Calculated properties

We ran r2SCAN+rVV10 on a Si atom (bonded to 3 Cl and Si) of intact adsorbed Si2Cl6 on bare (-111) surface of monoclinic ZrO2 (coverage 0.75 per nm²) (remark: at best metastable, as a reacted form is lower) and found that its shortest Si-Cl bond distance is 2.04 angstrom, its longest Si-Cl bond distance is 2.15 angstrom, its Si–Si bond length is 2.36 angstrom and its Δz above the uppermost heavy atom of the adsorbate-free surface is 2.6 angstrom.

When a Si atom (in Cl3Si; bonded to 3 Cl, and to O of the surface) of the adsorbed product of the step O-H* + SiCl4 → O-SiCl3* + HCl on hydroxylated wurtzite ZnO(10-10) (OH_t 3.0 nm⁻², OH_br 3.0 nm⁻², H2O 3.0 nm⁻²) (coverage 0.75 per nm²) is calculated with r2SCAN+rVV10 (remark: the product may have lower forms), the shortest Si-Cl bond distance is 2.03 angstrom, the longest Si-Cl bond distance is 2.07 angstrom, the Si–O bond length to the surface is 1.58 angstrom and the Δz above the uppermost heavy atom of the adsorbate-free surface is 1.5 angstrom.